Simulation summary

Task: estimate the DD-PBE0 result for the O-site N dopant in low-density a-InGaZnO4 (4.75 g/cc) (O site with Ga–O = 1.86 Å and Zn–O = 1.96, 2.00, 2.07 Å before defect formation, EF = E_CBM, chemical potentials from ½N2 and ½O2) (remark: a learned potential made the glass; not checked against measurements, and a related check on crystals missed; one site in one model).
Answer: formation energy (charge +1) 7.27 eV and formation energy (charge -1) 3.42 eV

Task: estimate the DFT (r2SCAN) result for O vacancy near the amorphous HfO2/amorphous Al2O3 interface (mixed Al/Hf coordination (3 Al, 1 Hf), 1.9 Å inside a-Al2O3 from interface 2, EF at the top of the a-HfO2 valence band, μ set by molecular O2) (remark: one site in one model; a nearby site is lower; a lower state of another sort isn't counted; not converged with the cell's size; a lower structure may be missing; not checked against measurements).
Answer: formation energy (charge +2) 0.38 eV

Q: What does RPBE//rev-vdW-DF2 give for the formation of 2 OH* from H2O* and O* on the Mo(111) facet (remark: not checked against measurements)?
A: The reaction energy (each species adsorbed separately) is -0.54 eV.

Q: What does transition-state theory on rev-vdW-DF2//r²SCAN+rVV10 give for the reaction O-H* + Hf(NEtMe)4 → O-Hf(NEtMe)3* + HNEtMe (Hf(NEtMe)4 = tetrakis(ethylmethylamido)hafnium) at a full inhibitor layer of acetylacetone (enol) (bound by Hacac + OH* → C5H7O2* + H2O; 3.3 per nm²), less one molecule per cell, on amorphous HfO2 with 6.7 OH per nm² (1.19 nm² cell, gas at 10 Pa) (remark: not checked against measurements; crowded by its periodic images; one patch of a glass that a learned potential made; with estimated vibrations)?
A: The Arrhenius activation energy of the reaction from the adsorbed state (250 °C) is 1.95 eV and the log10 of the rate constant of the reaction from the adsorbed state in s⁻¹ (250 °C) is -10.8.

Task: estimate the rev-vdW-DF2//r²SCAN+rVV10 result for SiH(NMe2)3 adsorbed on α-quartz SiO2(0001) with 9.7 geminal silanols per nm² (coverage 0.70 per nm², intact) (remark: the same calculation in r2SCAN+rVV10 missed its lab check).
Answer: adsorption energy (negative if bound) -0.68 eV

Q: What does r²SCAN-D4//ωB97X-D3(BJ) give for gaseous AlHF2 (name: difluorohydridoaluminium) (remark: this method's mean absolute error is over its lab check's limit)?
A: The vertical ionization energy is 12.73 eV.

Q: What does r²SCAN+rVV10 give for HF-adsorbed β-Si3N4(10-10) (6.8 molecules/nm², initially bare) (simulation cell with a 1.32 nm² cross-section parallel to the surface) (remark: a rebuilt layer, which a real surface needn't reach; from a provisional projection)?
A: The mean ICOHP of the intact back bonds to Si before the modification (surface N bonded to 1 H of the added atoms) is -10.08 eV and the mean ICOHP of the intact back bonds to Si after the modification (surface N bonded to 1 H of the added atoms) is -8.51 eV.

Task: estimate the ωB97M-V//ωB97X-D3(BJ) result for gas-phase dissociative attachment (e + TiF2(OH) → OH + TiF2⁻) (remark: not checked against measurements).
Answer: thermochemical threshold energy at 0 K 4.06 eV

Q: What does ωB97M-V/SMD//B3LYP-D4 give for the first intermediate in the aqueous cleavage of the Si-N bond of SiF3-N(SiH3)2 (a cluster model of silicon nitride) by H2F3⁻ (3 further explicit waters, etchant at 1 mol/L, associative path; at this point: adduct)?
A: The Si-N Wiberg bond order (bond to the leaving group) is 0.73, the intrinsic atomic orbital charge on the central Si is 2.00 e and the intrinsic atomic orbital charge on the leaving N is -1.34 e.

Task: estimate the DFT (r2SCAN) result for a complex of interstitial C and interstitial N in diamond cubic Si (charge 0, Cs symmetry, local vibrational mode: the 2nd highest of 6, shared by the defect's N and C).
Answer: harmonic wavenumber 1000 cm-1, harmonic wavenumber (64-site cell, one k-point) 1011 cm-1, harmonic wavenumber (¹⁵N in place of ¹⁴N at the defect's N) 978 cm-1 and harmonic wavenumber (¹³C in place of ¹²C at the defect's C) 989 cm-1

Q: What does r²SCAN+rVV10//rev-vdW-DF2 give for MoSi2 deposition via MoO2Br2(g) + 5 SiH2Cl2(g) → MoSi2(s) + SiBr2(g) + 2 SiO(g) + 10 HCl(g) (remark: this method missed its lab check, putting depositions too far uphill)?
A: The electronic reaction energy is 10.50 eV, the reaction free energy with each gas at 1 bar (200 °C) is 5.93 eV, the reaction free energy with each gas at 1 bar (300 °C) is 5.04 eV and the reaction free energy with each gas at 1 bar (400 °C) is 4.15 eV.

Q: What does RPBE//rev-vdW-DF2 give for the reaction CH2C(C)CC(CH)CH2* + O* → CH2C(C)CC(CH)CH* + OH* on the Ru(10-15) surface (remark: not checked against measurements)?
A: The reaction energy (each species adsorbed separately) is 0.83 eV.

Q: What does DFT (r2SCAN) give for tetragonal (P42/nmc) ZrO2 with Ge on 6.25% of the cation sites, with the dopants filling adjacent cation planes in turn, normal to the polar phase's c axis (stress-free, Zr30Ge2O64 cell) (remark: the same calculation in r2SCAN+rVV10 missed its lab check)?
A: The mean static permittivity (at fixed strain) is 43.2, the lowest principal static permittivity (at fixed strain) is 19.2, the middle principal static permittivity (at fixed strain) is 52.1 and the highest principal static permittivity (at fixed strain) is 58.2.

Task: estimate the transition-state theory on ωB97M-V//r²SCAN+rVV10 result for the reaction [C6H5N]H* + Ru(EtCp)2 → [C6H5N]Ru(EtCp)* + EtCpH (Ru(EtCp)2 = bis(ethylcyclopentadienyl)ruthenium) at a full inhibitor layer of aniline (bound by aniline + OH* → C6H6N* + H2O; 4.5 per nm²), less one molecule per cell, on amorphous Al2O3 with 7.2 OH per nm² (1.11 nm² cell, gas at 10 Pa) (remark: not checked against measurements; a higher saddle may lie on the way; one patch of a glass that a learned potential made; the slab has a lower form; with estimated vibrations).
Answer: log10 of the reverse rate constant in s⁻¹ (250 °C) 3.4 and log10 of the reaction probability per collision (250 °C) -38.1

Q: What does harmonic transition-state theory on RPBE//rev-vdW-DF2 give for O2(ads) → 2 O(ads) on Ir(111) with 5.8 preadsorbed O atoms per nm² (1.03 nm² of surface per periodic cell)?
A: The log10 of the forward rate constant in s⁻¹ (200 °C) is 10.2, the log10 of the forward rate constant in s⁻¹ (300 °C) is 10.7, the log10 of the forward rate constant in s⁻¹ (400 °C) is 11.1 and the log10 of the backward rate constant in s⁻¹ (300 °C, per site at unit coverages) is -2.2.

Task: estimate the rev-vdW-DF2 result for CH3C(C)(CH3)NH2 on Rh(111).
Answer: shortest bond from adsorbate C to surface Rh 1.95 Å, shortest bond from adsorbate N to surface Rh 2.16 Å, C-C bond length within the adsorbate 1.52 Å and C-N bond length within the adsorbate 1.51 Å

Q: What does a collision-limit estimate on r²SCAN-D4//PBE0-D3(BJ) give for the gas-phase reaction ZnHMe → ZnMe + H (remark: not checked against measurements)?
A: The log10 of an upper bound on the high-pressure rate constant in s⁻¹ (200 °C) is -19.2, the log10 of an upper bound on the high-pressure rate constant in s⁻¹ (300 °C) is -13.0 and the log10 of an upper bound on the high-pressure rate constant in s⁻¹ (400 °C) is -8.5.

Task: estimate the scalar-relativistic PBE0 result for a single gas-phase pair of neutral Rb and Rh atoms (lowest electronic state found, relative to the separated-atom limit) (remark: not checked against measurements).
Answer: interaction energy (2.2 Å apart) -0.414 eV

Task: estimate the B2GP-PLYP-D3(BJ)//ωB97X-D3(BJ) result for the gas-phase dissociative ionization e⁻ + Mo(vinyl)F5 → Mo(vinyl)F4⁺ + F + 2 e⁻ (remark: not checked against measurements).
Answer: thermochemical threshold energy at 0 K 12.12 eV

Q: What does HSE06//r²SCAN+rVV10 give for the removal of one surface atom as SiO(g) on Cl/Si0.5Ge0.5(100)-(2×1) (one Cl per dimer atom) + 1.6 O(ads) per nm² (simulation cell with a 1.23 nm² cross-section parallel to the surface) (remark: not checked against measurements; a rebuilt layer, which a real surface needn't reach; an upper bound; one random arrangement of the alloy)?
A: The removal energy (at the easiest site found, with any ligands taken from the surface) is 4.61 eV.

Task: estimate the HSE06-D3//r²SCAN+rVV10 result for HF on the clean TiO2-terminated tetragonal SrTiO3(001) surface (coverage 0.83 per nm², reacted: split into F (on Ti) and H (on O), 1 F-H bond opened) (remark: not checked against measurements; the real surface's reconstruction is left out; other products may be lower).
Answer: reactive adsorption energy from the gas (negative if exothermic) -1.96 eV

Task: estimate the r²SCAN+rVV10 result for a single In adatom on monolayer MoS2 (remark: this method missed its lab check on barriers; the saddle is unconfirmed; may depend on the cell and k-mesh).
Answer: hopping diffusion barrier in the easiest direction 0.110 eV

Task: estimate the PBE0-D3(BJ)//ωB97X-D3(BJ) result for the polar dissociation of an isolated MnOF molecule to MnO⁺ and F⁻ by electron impact (remark: not checked against measurements).
Answer: thermochemical threshold energy at 0 K 10.13 eV

Q: What does optB86b-vdW give for a 5-layer WS2 slab with the stacking sequence AbA-BcB-CaC-AbA-BcB (atomic planes listed from the bottom, A/B/C for anions and a/b/c for cations) (remark: not checked against measurements)?
A: The mean electrostatic potential at layer 2's atoms minus layer 1's (from the bottom) is -49.6 mV, the mean electrostatic potential at layer 3's atoms minus layer 2's (from the bottom) is -57.6 mV, the mean electrostatic potential at layer 4's atoms minus layer 3's (from the bottom) is -57.8 mV and the mean electrostatic potential at layer 5's atoms minus layer 4's (from the bottom) is -64.4 mV.

Task: estimate the ωB97X-D3(BJ) result for HfF4 + Zn(C2H5)2 → Hf(C2H5)F3 + Zn(C2H5)F (gas-phase ligand exchange).
Answer: reaction entropy at 298 K and 1 bar 19.6 J/(mol K) and zero-point contribution to the reaction enthalpy -1.3 kJ/mol

Task: estimate the PBEsol on r²SCAN geometries result for substitutional Co on the Al site in Al2Cu (I4/mcm, no. 140) (chemical potentials bounded by the elemental phases or spontaneous vacancy formation, competing compounds not considered) (remark: not checked against measurements).
Answer: solution energy (Cu-rich, Co from bulk Co) 0.50 eV and solution energy (Al-rich, Co from bulk Co) 0.76 eV